DFT results

| compound | system | functional | remark | d$_{avg}$ of the bonds involved in the stretching mode [angstrom] | Cartesian spring constant between the bonded atoms along the internuclear axis [eV/Å²] | relative weight of the specified vibration in the band [%] |
|---|---|---|---|---|---|---|
| alpha-cristobalite SiO$_{2}$ (101) surface carrying 4.9 × 10¹⁴ single silanols/cm² | band of the Si-O stretch of OH bonded to Si (the higher in wavenumber of 2 such; one mode per cell) at the reacting site after the step O-Hf(C5H5)2Cl* + H2O → O-Hf(C5H5)2(OH)* + HCl (earlier: HfCp2Cl2 binds at O-H and loses Cl as HCl), cell covering 1.6 square nanometres | r2SCAN+rVV10 | the product may have lower forms | 1.601 | 30.2 | 71 |